Simulation summary

rev-vdW-DF2 predicts that an ordered monolayer of the silanetriol C4H12O3Si (O-H* + R-Si(OH)3 → O-Si(OH)2R* + H2O, R = butyl) on Si(111), with one OH on each top Si atom (remark: not checked against measurements; the silanes aren't cross-linked; a small difference, which magnifies errors) has a reaction energy per added molecule (on going from 3.13 to 3.91 per nm², negative if favourable) of -0.9 eV.
RPBE//rev-vdW-DF2 predicts that (CH3)2NNH2* → N(CH3)2* + NH2* on NH-precovered Ir(111) (7.8 NH/nm²) (supercell area of 1.03 nm²) (remark: the layer has a lower arrangement that the search missed; any barrier to entering the layer is left out) has an energy of the transition state relative to the gas-phase reactant of 1.72 eV.
HSE06 ΔSCF on r2SCAN+rVV10 geometries predicts that a C atom (bonded to H and 2 C) of intact adsorbed acetylacetone (enol) on bare Si0.5Ge0.5(100), with buckled dimers (p(2×2)) (coverage 0.82 per nm²) (remark: not checked against measurements; one random arrangement of the alloy) has a core-level C 1s binding-energy shift (relative to C bonded to H and 2 C in gaseous Hacac) of -1.22 eV.
r²SCAN gives an In atom (bonded to 6 O; 3.85 Å from the defect) at an O vacancy holding one H (charge +1; as H on metal; the missing O was bonded to 2 In and 2 Zn; nearest metals Zn at 1.7 Å, Zn at 1.8 Å, In at 2.5 Å, In at 2.7 Å and Zn at 3.6 Å) in amorphous In-Ga-Zn oxide (In:Ga:Zn = 3:1:1) (remark: such values missed their lab check, which had only other elements; a learned potential made the glass) a quadrupole coupling C_Q of ¹¹⁵In of 145 MHz and a field-gradient asymmetry η of 0.20.
HISS gives the P self-interstitial (P_i) in zincblende GaP (F-43m, no. 216) (M_tot = 0 μ_B at q = +1, M_tot = 1 μ_B at q = 0, metastable state at q = +1) (remark: such barriers missed their lab check, and real ones can be far lower) a classical capture barrier from the configuration-coordinate curves (hole capture at charge 0) of 0.11 eV and a Marcus capture barrier (hole capture at charge 0) of 0.05 eV.
r2SCAN on HSE06 geometries predicts that a Hf dopant on an Al site adjacent to a Ti dopant on an Al site (Hf_Al–Ti_Al) in wurtzite AlN (P6_3mc, no. 186) (charge -1, spin 3/2, about C1 symmetry, nucleus: Hf with 4 N at 2.02 to 2.15 Å, part of the defect, 2.75 Å from the atom with the most spin) (remark: the ground state is unsure) has a net spin on the atom (in its Voronoi cell) of 0.477 electrons.
r2SCAN with semicore states predicts that a Zn atom (bonded to 5 O at 1.99 to 2.27 Å) in non-crystalline In–Ga–Zn oxide with [In]:[Ga]:[Zn] = 3:2:1 (quenched sample no. 3, free of defects) (remark: such values missed their lab check; a learned potential made the glass) has a quadrupole coupling C_Q of ⁶⁷Zn of 7.5 MHz.
HSE06 on r2SCAN geometries predicts that a Zn atom (bonded to 4 O; 3.93 Å from the defect) at interstitial H (charge -1; as a hydroxyl; nearest metals Ga at 2.5 Å, In at 2.7 Å, In at 3.0 Å, Ga at 3.1 Å and Zn at 3.1 Å) in amorphous In-Ga-Zn oxide (In:Ga:Zn = 1:2:1) (remark: such values missed their lab check; a learned potential made the glass; it may ionize in a larger cell; metals trap two of the electrons, and in HSE06 such forms are almost never as stable as charge +1; the sign means little, as η is near 1) has a quadrupole coupling C_Q of ⁶⁷Zn of -20.4 MHz.
r2SCAN+rVV10 predicts that the Rh(100) surface carrying 7.0 adsorbed iodine atoms per nm², with no termination before adsorption (1.15 nm² supercell) (remark: its electronic state is in doubt; r2SCAN+rVV10's magnetism here may be an artefact) has a mean Bader charge before the modification (surface Rh bonded to 2 I of the added atoms) of -0.04 e, a mean Bader charge after the modification (surface Rh bonded to 2 I of the added atoms) of 0.02 e, a mean length of the intact back bonds to Rh before the modification (surface Rh bonded to 2 I of the added atoms) of 2.650 Å and a mean length of the intact back bonds to Rh after the modification (surface Rh bonded to 2 I of the added atoms) of 2.672 Å.
DFT-LDA predicts that the polar Pca2₁ phase of HfO2 with 3.12 cat.% Y and 3.12 cat.% V (mechanically free, single Hf30YVO64 SQS, monodomain, long axis as 1, polarization as 3, sign of P taken from the fluorite reference) (remark: not checked against measurements) has a piezoelectric constant e33 of -2.36 C/m², a piezoelectric constant e31 of -3.02 C/m², a piezoelectric constant e32 of -2.38 C/m², a piezoelectric constant e15 of -0.49 C/m² and a piezoelectric constant e24 of 0.47 C/m².
rev-vdW-DF2 gives CH3O adsorbed on Ru(10-15) precovered with 1.8 PhEt per nm² (1.69 nm² cell, PhEt: ethylbenzene) a shortest bond from adsorbate O to surface Ru of 2.09 Å, a C-H bond length within the adsorbate of 1.10 Å and a C-O bond length within the adsorbate of 1.43 Å.
LAK on r2SCAN geometries gives an In atom (bonded to 5 O; to 6 O without the defect; 2.46 Å from the defect) at an O vacancy (charge +2; the missing O was bonded to 3 In and 1 Zn; nearest metals Zn at 1.8 Å, In at 2.5 Å, In at 2.7 Å, In at 2.7 Å and Zn at 3.0 Å) in amorphous ternary oxide containing indium and zinc in a mole ratio of 1 to 1 (remark: such values missed their lab check, which had only other elements; a learned potential made the glass; includes a lasting rearrangement of the glass) a quadrupole coupling C_Q of ¹¹⁵In of 365 MHz.
r²SCAN predicts that Si3N4 (P31c) (α-Si3N4-type structure, in shear on (11-20) along [0001], other stresses relaxed) (remark: the indices depend on the axes' setting, which may be turned 180° about c from the usual one) has a true shear stress (at 1.4% shear strain) of 1.91 GPa, a true shear stress (at 3.5% shear strain) of 4.79 GPa, a true shear stress (at 7% shear strain) of 9.57 GPa, a true shear stress (at 10.5% shear strain) of 14.3 GPa, a true shear stress (at 14% shear strain) of 18.8 GPa and a true shear stress (at 17.5% shear strain) of 23.0 GPa.
r²SCAN gives InP:N (F-43m, [N] = 1.2×10²¹ cm⁻³, 6.25% of the P sublattice) (non-SOC calculation, ordered array of charge-neutral dopants, undoped r2SCAN+rVV10 cell parameters) (remark: not checked against measurements) a calculated band gap of the undoped host of 1.083 eV and a calculated gap between the doped cell's filled and empty bands (at the sampled k-points) of 0.543 eV.
r2SCAN-D4//ωB97X-D3(BJ) predicts that the reactant complex of the gas-phase protolysis WO(CH3O)3Cl + CH3OH → WO(CH3O)4 + HCl (singlet) (remark: not checked against measurements) has an enthalpy at 298 K relative to the separated reactants of -60.9 kJ/mol.
RPBE//rev-vdW-DF2 gives the reaction C6H6* → cyclo[CCHCHCHCHCH]* + H* on Pt(111) an activation barrier from the adsorbed reactant of 1.67 eV and an energy of the transition state relative to the gas-phase reactant of 1.44 eV.
HSE gives La on Zr's site next to Y on Zr's site in monoclinic ZrO2 (P21/c) (charge -1, spin 1/2, about C1 symmetry, nucleus: Y with 7 O at 2.16 to 2.48 Å, part of the defect, 2.17 Å from the atom with the most spin) (remark: this charge is never the stable one) a net spin on the atom (in its Voronoi cell) of -0.008 electrons, a net s spin on the atom (in its PAW sphere) of -0.002 electrons, a net p spin on the atom (in its PAW sphere) of -0.004 electrons, a net d spin on the atom (in its PAW sphere) of -0.010 electrons and a net f spin on the atom (in its PAW sphere) of 0.001 electrons.
r2SCAN+rVV10 gives a top Ga atom (originally bonded to 3 O) carrying 1 acac (the surface has 1 H on its O atoms) on bare (010) surface of β-Ga2O3 (1.37 nm² supercell) (remark: the surface is metastable, as it has a lower form) an outward displacement of the Ga atom of 0.27 Å and a number of the Ga atom's remaining bonds to the surface of 2.
r²SCAN gives diffusion of interstitial N in Ta2C (P-3m1, no. 164) (highest TS for 2D diffusion in the (001) plane, N coordination: 3 Ta) a Bader charge of N of -1.56 e and a Bader volume of N of 10.1 Å³.
r2SCAN+rVV10 gives the etch step (*O)3SiF + HF(g) → (*O)2SiF2 + *OH (HF breaking the Si-O back bond) on amorphous SiO2 (4.1 OH/nm²) (Si site with initial d(Si–F) = 1.59 Å and d(Si–O) = 1.60, 1.63, 1.63 Å, 1.45 nm² supercell) (remark: this method missed its lab check on barriers; one patch of a glass that a learned potential made; one site of one small amorphous model; the reference surface relaxed to a lower form; the surface is metastable, as it has a lower form) an activation barrier (from the adsorbed state) of 1.29 eV.
ωB97X-D3(BJ) predicts that the protonolysis reaction RhF6 + CH3C(O)OH → Rh(CH3C(O)O)F5 + HF in the gas phase has a reaction entropy at 298 K and 1 bar of -4.6 J/(mol K) and a zero-point contribution to the reaction enthalpy of -11.5 kJ/mol.
rev-vdW-DF2 gives the Al(CH3)3/RhAl(110) adsorption system (Al/Rh-terminated, 7.9 CH3/nm² preadsorbed) (supercell area of 1.01 nm²) (remark: this method missed its lab check on clean surfaces; an adsorbed state may be short-lived; it binds differently on the clean surface) a change in adsorption energy from the clean surface (positive if weaker) of 0.94 eV.
HISS gives Ge on Al's site in alpha-Al2O3 (R-3c) (net spin 0 μB at charge +1 and 1 μB at charge 0) (remark: one charge is never the lowest (negative U); this method missed its lab check) a transition level above valence band (+1/0) of 6.79 eV and a transition level below conduction band (+1/0) of 2.65 eV.
HISS gives As on the Ga site near the interface of Al2O3 on As-terminated GaAs(001) (2.5 Å deep in GaAs at the lower interface 2, As-terminated GaAs(001)/Al2O3, 4 As neighbours) (remark: one site in one model; the same calculation in HSE06 missed its lab check) a transition level above valence band of GaAs (+2/0) of 0.32 eV.